hydroxylated monoclinic ZrO2(001), with 7.5 bridging OH per nm², Zr atom (in C9H24N3Zr; bonded to 3 N, and to 3 O of the surface) of the adsorbed product of the step O-H* + Zr(NEtMe)4 → O-Zr(NEtMe)3* + HNEtMe, coverage 0.93 per nm² / PBEsol ΔSCF on r2SCAN+rVV10 geometries (remark: its lab check passed, but had no case like this; the product may have lower forms; less sure for a transition metal in a compound) / core-level Zr 3d5/2 binding-energy shift (relative to the substrate's own line) -0.91 eV